diffusion of B interstitials along the Σ5 (310) symmetric tilt boundary with [001] tilt axis in CsCl-type NiAl by r2SCAN (remark: not checked against measurements) -> segregation energy from the same defect in bulk NiAl (negative if bound) -3.61 eV
beta-Ga₂O₃ in C2/m, Pd_Ga, charge 0, spin 1/2, on the Ga site with 6 O at a mean 2.00 Å, about C1 symmetry, nucleus: O with 3 Ga at 1.88 to 2.10 Å and 1 Pd at 2.06 Å, 2.06 Å from the atom with the most spin by HSE06 -> net p spin on the atom (in its PAW sphere) 0.020 electrons
amorphous Al₂O₃ surface at a coverage of 7.2 OH per nm², C atom (in a molecule with no bond to the surface; bonded to 2 H and 2 C; one of 2 alike) of intact adsorbed (benzene)(1,3-cyclohexadiene)ruthenium, 0.90 nm⁻² coverage by PBEsol ΔSCF on r2SCAN+rVV10 geometries (remark: its lab check passed, but had no case like this; one small patch, and a learned potential made the glass; the surface is metastable, as it has a lower form) -> core-level C 1s binding energy (from the vacuum level of the adsorbate-free surface, calibrated to one measured line) 289.33 eV
bixbyite In₂O₃, nearest-neighbor N_O–Zn_In pair, charge +2, spin 1, on the In site with 6 O at a mean 2.19 Å, about C1 symmetry, nucleus: N with 1 O at 1.26 Å and 1 Zn at 2.21 Å, part of the defect and with the most spin by HSE06 -> net p spin on the atom (in its PAW sphere) 0.809 electrons
α-cristobalite SiO₂(101) with a single-silanol density of 4.9 nm⁻², reaction O-WF5* + AcOH → O-WF4(OAc)* + HF (co-reactant's ligand exchange; following O-H* + WF6 → O-WF5* + HF; the grafted W is bonded to one O of the surface), cell area 1.63 nm² by HSE06-D3(BJ)//r2SCAN+rVV10 with a ωB97M-V cluster correction (remark: not checked against measurements) -> adsorption energy before reaction (negative if bound) -0.95 eV, reaction energy (from the separated reactants to the separated products) 0.19 eV, reaction energy (from the separated reactants to the adsorbed products, before desorption) -0.28 eV, desorption energy of the gaseous product 0.47 eV
amorphous indium gallium zinc oxide with an atomic ratio of In:Ga:Zn = 3:1:1, In atom (bonded to 6 O; 2.58 Å from the defect) at interstitial H (charge +1; as a hydroxyl; nearest metals In at 2.6 Å, In at 2.6 Å, In at 2.6 Å, Ga at 2.7 Å and In at 2.8 Å) by LAK on r2SCAN geometries (remark: such values missed their lab check, which had only other elements; a learned potential made the glass; includes a lasting rearrangement of the glass) -> quadrupole coupling C_Q of ¹¹⁵In 161 MHz
clean Pt(111) surface, Cl atom (in Cl3MoO; bonded to Mo, and to Pt of the surface; one of 2 alike) of the adsorbed product of the step MoOCl4 → MoOCl3* + Cl*, 0.94 nm⁻² coverage by PBEsol ΔSCF on r2SCAN+rVV10 geometries (remark: its lab check passed, but had no case like this; the program warned about the relaxation's electronic state; the product may have lower forms) -> core-level Cl 2p3/2 binding energy (from the Fermi level, calibrated to one measured line) 198.20 eV
hexagonal La₂O₃ in P3̄m1, nearest-neighbor Si_La–Hᵢ pair, charge 0, atom: Si with 4 O at 1.65 to 1.68 Å, part of the defect by PBEsol ΔSCF on r2SCAN geometries (remark: such values missed their lab check; the frozen core may make Si's shifts 10 to 20% too large) -> core-level Si 2p binding-energy shift (relative to Si on La's site at charge +1) -0.05 eV
β-Si₃N₄(0001) with respective NH₂ and NH surface densities of 6.0 and 6.0 nm⁻², reaction N-H* + Ti(C5Me5)(OMe)3 → N-Ti(C5Me5)(OMe)2* + MeOH (first ligand exchange), cell area 1.50 nm² by r2SCAN+rVV10 -> calculated gap of the thin slab with its surface states (before the step) 3.70 eV, calculated gap of the thin slab with its surface states (at the transition state) 2.07 eV
InP (indium phosphide), Ga_P, charge +3, spin 1/2, about Cs symmetry, nucleus: In with 4 P at 2.54 to 2.59 Å, 5.72 Å from the atom with the most spin, mean of 2 alike by PBEsol on HSE06 geometries (remark: this charge is never the stable one) -> net spin on the atom (in its Voronoi cell) 0.018 electrons
HfZrO₄ (hafnium zirconium oxide) in Pc, S_O, polar orthorhombic phase, Hf and Zr in alternate (001) planes, charge +1, spin 1/2, on the O site with 2 Hf and 1 Zr at a mean 2.11 Å, about C1 symmetry, nucleus: O with 2 Hf at 2.05 to 2.26 Å and 1 Zr at 2.17 Å, 2.74 Å from the atom with the most spin by HSE06 (remark: this charge is never the stable one) -> principal ¹⁷O hyperfine value (smallest in size) -10.7 MHz, principal ¹⁷O hyperfine value (middle in size) -11.0 MHz, principal ¹⁷O hyperfine value (largest in size) -64.0 MHz, core-polarization part of the isotropic ¹⁷O hyperfine coupling 15.0 MHz
the gas-phase reaction Hf(CH3)2Cp2 + Si(OH)(NH2)3 → Hf(OSi(NH2)3)(CH3)2Cp + CpH, second reactant: a molecular model of a silanol on nitride; surface modeled: silicon nitride by PW6B95-D3(BJ)//ωB97X-D3(BJ) (remark: not checked against measurements; the new group bends back onto the metal, which a surface may not allow) -> reaction enthalpy at 298 K -1.8 kJ/mol